Crystal & Space group & System & Functional & Remark & Result \\
\hline
AlAsS₄ & I4̄, #82 & - & TM & - & energy of formation -0.5 eV/atom \\
In2B5N6P & R3m & - & DFT (PBEsol) & - & density of states within about 0.4 eV of the Fermi level 0.182 states/eV per atom; shear modulus (Hill average) 89.23 GPa; Young's modulus (Hill average) 234.4 GPa; elastic constant C11 278.7 GPa; elastic constant C12 154.5 GPa; elastic constant C13 142.4 GPa \\
B1 ZrC & - & (110) in-plane biaxial strain of +3% & WC & - & density of states within about 0.2 eV of the Fermi level 0.159 states/eV per atom; mean Fermi velocity 5.475 10⁵ m/s \\
CsAgTe & P6̄m2, #187 & - & PET-MAD-S 1.6 (machine-learned potential) & - & energy of formation -0.8 eV/atom \\
W₂Mo₂Se₅Te₃ & P3m1, #156 & - & mTASK & - & hole mass (harmonic mean over directions) 1.161 m_e \\
In₂AlP₂As & Cm, #8 & - & PET-OMat-S (machine-learned potential) & - & bulk modulus 62 GPa \\
Cd2Hg3Zn3S8 & P3m1 & - & DFT (PBEsol) & doubtful & lattice thermal conductivity along the c axis at 300 K 1.014 W/(m K) \\
TaNb₂MoCo₂ & Fmm2, #42 & - & DFT (PBEsol) & - & longitudinal speed of sound in a polycrystal 5.669 km/s; transverse speed of sound in a polycrystal 2.785 km/s; elastic Debye temperature 380.2 K \\